First-principles data

Li_i–La_Hf in monoclinic HfO2 [P2_1/c] (charge +1, spin 1/2, about C1 symmetry, nucleus: O with 1 O at 2.13 Å and 4 Hf at 2.18 to 2.73 Å, with the most spin) was studied in r²SCAN on HSE06 geometries (remark: in a test radical the isotropic part was over 25% off the all-electron value), where its a_iso(¹⁷O) equals -98.8 MHz and its uniaxial hyperfine constant b of the oxygen-17 nucleus (A∥ = a + 2b) equals -89.3 MHz. H_i–Si_Al in theta-Al2O3 (charge +1, spin 1/2, on the Al site with 4 O at a mean 1.77 Å, about C1 symmetry, nucleus: O with 1 H at 1.41 Å and 3 Al at 1.80 to 1.94 Å, 1.41 Å from the atom with the most spin) was studied in HSE06 (remark: this charge is never the stable one), where its a_iso(¹⁷O) equals -149 MHz, its uniaxial hyperfine constant b of the oxygen-17 nucleus (A∥ = a + 2b) equals -32.6 MHz, its integrated spin magnetization in the atom's Voronoi volume equals 0.200 electrons, its net s-electron spin within the atom's projector augmented-wave sphere equals 0.017 electrons and its spin-up minus spin-down p occupation in the atom's PAW sphere equals 0.157 electrons. Within r²SCAN on HSE06 geometries, the point defect Au_Zr in monoclinic ZrO2 (charge 0, spin 1/2, about C1 symmetry, nucleus: O with 3 Zr at 2.08 to 2.18 Å and 1 O at 2.38 Å, 2.38 Å from the atom with the most spin) (remark: this charge is never the stable one; in a test radical the isotropic part was over 25% off the all-electron value) is found to have an a_iso(¹⁷O) of -42.8 MHz and a uniaxial hyperfine constant b of the oxygen-17 nucleus (A∥ = a + 2b) of -31.8 MHz. Cu_i–C_O in alpha-quartz SiO2 (charge +2, spin 1/2, about C1 symmetry, nucleus: O with 2 Si at 1.58 to 1.64 Å, 2.81 Å from the atom with the most spin) was studied in HSE06 (remark: may be spin-contaminated), where its a_iso(¹⁷O) equals -9.19 MHz, its uniaxial hyperfine constant b of the oxygen-17 nucleus (A∥ = a + 2b) equals -6.59 MHz, its CQ(¹⁷O) equals -5.26 MHz, its EFG asymmetry (Vxx − Vyy)/Vzz equals 0.12, its integrated spin magnetization in the atom's Voronoi volume equals 0.038 electrons and its net s-electron spin within the atom's projector augmented-wave sphere equals 0.001 electrons.